First-principles data

Bi3SbS4Br4 in P1 by r²SCAN+D3(BJ) (remark: without LO-TO splitting) => highest Γ-point phonon frequency 322 1/cm
monoclinic TaMoW2 in P2/m by SevenNet-0 (machine-learned potential) (remark: without LO-TO splitting) => highest Γ-point phonon frequency 184 1/cm
HfCuZn2 in F-43m by HSE06 (remark: without LO-TO splitting) => highest Γ-point phonon frequency 196 1/cm
trigonal ordered WSe1.5Te0.5 in P3m1, +1.5% biaxial strain in the (0001) plane by r²SCAN+rVV10 (remark: without LO-TO splitting) => highest Γ-point phonon frequency 298 1/cm